DFT (LDA) predicts that Sc,Nb-codoped polar orthorhombic HfO2 (Pca2₁) with 6.25% Sc and 6.25% Nb on the cation sites (stress-free cell, one SQS of composition Hf28Sc2Nb2O64, uniform +P to -P reversal, polar ↔ spacer layers) (remark: the same calculation in r2SCAN+rVV10 missed its lab check; another path to the same state is lower; real films switch at far lower fields) has a homogeneous-switching coercive field from the path's steepest slope, forward of 20.6 MV/cm and an E_c (intrinsic, max. path slope, backward) of 20.4 MV/cm.

HSE06 (partly with r²SCAN force constants) + T-matrix and Boltzmann transport gives a tellurium dopant on a carbon site in 4H-silicon carbide (4H, C(k) site, q = +2, free-carrier scattering neglected, directionally averaged) (remark: the same calculation in r2SCAN missed its lab check on dopants that give free carriers; the defect's scattering is probably a little low; from a small supercell, whose images affect the defect strongly) a lattice contribution to the thermal conductivity at 300 K with 1 × 10¹⁷ defects per cm³ of 464 W/m-K, a phononic thermal conductivity at 300 K with 1 × 10¹⁸ defects per cubic centimeter of 425 W/m-K, a phonon contribution to the thermal conductivity at 300 K with 1 × 10¹⁹ defects per cm³ of 315 W/m-K and a lattice thermal conductivity at 300 K for a defect concentration of 1 × 10²⁰ cm⁻³ of 145 W/m-K.

r²SCAN on r²SCAN+rVV10 geometries predicts that substitutional fluorine at the O site in the 180° polarization domain wall lying on (010) in Pca2_1 HfO2 (Pbca-like wall, tetragonal mode reversed, polar layers in registry, charge state +1, defect at (0.25, 0.25, 0.25) in the nonpolar parent cell, 4-fold coordinated O site, one defect per 53 Å² of wall, wall motion with O passing through the cation plane) (remark: not checked against measurements) has a barrier to domain-wall motion in the defect-free reference, same wall area of 0.856 eV.

ωB97M-V//ωB97X-D3(BJ) predicts that the gas-phase dissociative electron attachment e⁻ + SiMe2(NHSiMe3) → SiMe2 + NHSiMe3⁻ (remark: not checked against measurements) has a thermodynamic threshold energy at 0 K of 1.81 eV.

PBE0-D3(BJ)//ωB97X-D3(BJ) predicts that gaseous Ni(OAc)2 (name: bis(acetato)nickel) (remark: not checked against measurements) has a first VDE of the corresponding monoanion of 1.91 eV.

r²SCAN ΔSCF gives an arsenic dopant on a hafnium site in monoclinic hafnia (charge -1, atom: As with 3 O at 1.83 to 1.87 Å, part of the defect) (remark: such values missed their lab check) an As 3d core-level binding energy shift relative to substitutional As on the Hf site in charge state +1 of -1.82 eV, an initial-state component of the As 3d XPS chemical shift, referenced to arsenic substituting for hafnium in the +1 charge state of -2.44 eV and a final-state contribution to the As 3d core-level shift relative to As on the Hf site in charge state +1 of 0.62 eV.

ωB97M-V//ωB97X-D3(BJ) gives the gas-phase dissociative ionization e⁻ + Si(nBu)F2 → Si(nBu)F⁺ + F + 2 e⁻ (remark: not checked against measurements) a thermodynamic threshold energy at 0 K of 13.09 eV.

r²SCAN+rVV10 predicts that a T-phase (P42/nmc) ZrO2 (112) film with 8 layers of metal ions and vacuum on both sides (orientation given for a 3.6 × 3.6 × 5.2 Å bulk cell, each surface carrying 1 adsorbed H2O per 37 Å²) (remark: not checked against measurements; it may have no barrier to the lower form; sensitive to the arrangement of H; only metastable) has an absolute value of the vacuum-level discontinuity across the film of 0.01 eV and an ionisation potential shift relative to the clean slab (measured from the bulk valence band maximum, averaged over the two faces) of 1.41 eV.